Calculated properties

We ran B3LYP-D4/C-PCM with no outer waters on the monoanion [VO2(C2O4)(H2O)]⁻ in water solution (distorted trigonal bipyramidal, singlet, ligand bound by 2 carboxyl O; ligand, in any protonation state: oxalate) and found that its min. V–O bond length (ligand carboxyl O) is 1.972 Å, its longest bond distance between V and a carboxyl O of the ligand is 2.003 Å, its V–O(oxido) bond length is 1.614 Å and its V–O_w bond distance is 2.090 Å. We ran r²SCAN+rVV10 on the reaction O-H* + Ru(tmm)(CO)3 → O-Ru(CO)3(tmm·H)* (Ru(tmm)(CO)3 = tricarbonyl(trimethylenemethane)ruthenium) at a full inhibitor layer of aniline (bound by aniline + OH* → C6H6N* + H2O; 4.5 per nm²) on amorphous Al2O3 with 7.2 OH per nm² (1.11 nm² cell) (remark: not checked against measurements; from a constrained structure, not a true saddle; one patch of a glass that a learned potential made; the slab has a lower form) and found that its TS energy relative to separated reactants is 8.01 eV, its barrier height measured from the adsorbed state is 8.49 eV and its ΔE_TS = E_TS(with inhibitor) − E_TS(without inhibitor), best site on each surface is 7.54 eV. We ran r2SCAN meta-GGA on an In atom (with a share of the trapped electrons; neighbours O at 2.13, 2.17 and 2.25 Å; nearest metal In at 2.95 Å; 1.88 Å from the defect) at an O vacancy holding one H (charge -1; as H on metal; the missing O was bonded to 3 In and 1 Zn; nearest metals In at 1.9 Å, In at 2.2 Å, In at 2.2 Å, In at 2.4 Å and Zn at 2.9 Å) in In-Ga-Zn oxide (amorphous, 4:2:3 metal atomic ratio) (remark: a learned potential made the glass; it may ionize in a larger cell; metals trap two of the electrons, and in HSE06 such forms are almost never as stable as charge +1) and found that its change in s-orbital occupation in the atomic sphere relative to the same atom in the defect-free structure is 0.18. When the gas-phase reaction Si(NHtBu)(NMe2)3 → Si(NMe2)3 + NHtBu is calculated with r²SCAN-D4//PBE0-D3(BJ) (remark: not checked against measurements), the bond dissociation enthalpy at 298 K is 399.6 kJ/mol.